Simulation summary

| compound | space group | system | method | result |
|---|---|---|---|---|
| YSc2In3N6 | P4mm | - | r2SCAN meta-GGA | computed widest DOS gap near the Fermi level E_F 0.804 eV; computed electronic gap between occupied and empty levels 0.804 eV |
| TlHg₂CsTe₃Se | P1, triclinic | - | DFT (PBEsol) | electron effective mass 0.33 m0 |
| ordered In₀.₇₅Ga₀.₂₅Te₀.₂₅Se₀.₇₅ | - | isolated sheet | r2SCAN meta-GGA | mixing energy relative to isostructural In₃GaSe₄ and In₃GaTe₄ sheets 9.913 meV/atom |
| ordered Mg₀.₄Cd₀.₄Hg₀.₂Te | Imm2, orthorhombic | (100) slab, 6.9 Å film | DFT (PBEsol) | specific surface energy 0.30 J/m² |